DFT results

HfNi2Zn3 in P6/mmm | r2SCAN meta-GGA | minimum Zn–Zn interatomic distance: 2.42 angstrom | shortest Ni–Zn distance: 2.47 angstrom | shortest Hf–Ni distance: 2.80 angstrom